Computed values

Calculations on ZnCoO$_{2}$ (space group Pmmm) with AM05 yield a magnetic moment per atom of 0.0 μB per atom.